Simulation summary

Q: What does PBE0@PBE give for NbCl2Br2 (Cm) (at 1.5 GPa)?
A: The calculated smallest direct gap is 2.478 eV.

Q: What does LDA give for Ca₂HfSnO₆ (No. 107) (at 6 gigapascals)?
A: The calculated smallest direct gap is 3.788 eV.